First-principles data

We ran DFT (r2SCAN) on CaMnGe (P4/nmm) (at 600 K) and found that its lattice contribution to the thermal conductivity along a within one grain of size 100 nm is 3.0 W/(m K), its lattice thermal conductivity κL of an individual 100 nm crystallite along the b axis is 3.0 W/(m K) and its κL along c in a single 100 nm grain is 1.7 W/(m K).

We ran DFT (r2SCAN) on Li₄As₂O₇ (No. 2) (evaluated at temperature T = 300 K) and found that its lattice contribution to the thermal conductivity along a within one grain of size 100 nm is 4.5 W/(m K), its lattice thermal conductivity κL of an individual 100 nm crystallite along the b axis is 4.4 W/(m K) and its κL along c in a single 100 nm grain is 4.0 W/(m K).